When a periodically ordered alloy containing 1 B_Si per 32 Si lattice sites in elemental silicon (Fd$\bar{3}$m) (electrically neutral I$\bar{4}$3m cell of Si$_{31}$B, tensile test along [111], fully relaxed apart from the imposed strain) is calculated with HSE06 on r²SCAN geometries (remark: on a coarse k-mesh that may miss the band edges), the E$_{LUMO}$ − E$_{HOMO}$ at the r²SCAN σ$_{max}$ (0 in case of carrier doping by the impurity) is 0.00 eV.
When (10$\bar{1}$0) cleavage through a layer of substitutional Y on Al sites in aluminium nitride (P6$_{3}$mc) (WZ phase, Y coverage of the plane 1.62 nm⁻² = 1 per 4 primitive surface cells, cell charge q = 0, interlayer distance at the cut 1.79 Å, both surfaces Al–N terminated) is calculated with DFT (r2SCAN) (remark: on a k-mesh that may miss the band edges), the calculated energy gap E$_{g}$ with the separation across the cleavage plane rigidly increased by 0.25 Å is 4.50 eV, the calculated energy gap E$_{g}$ with the separation across the cleavage plane rigidly increased by 0.45 Å is 4.16 eV, the calculated energy gap E$_{g}$ with the separation across the cleavage plane rigidly increased by 0.65 Å is 3.76 eV, the calculated energy gap E$_{g}$ with the separation across the cleavage plane rigidly increased by 0.9 Å is 3.20 eV, the calculated energy gap E$_{g}$ with the separation across the cleavage plane rigidly increased by 1.4 Å is 2.32 eV and the calculated energy gap E$_{g}$ with the separation across the cleavage plane rigidly increased by 2.2 Å is 1.64 eV.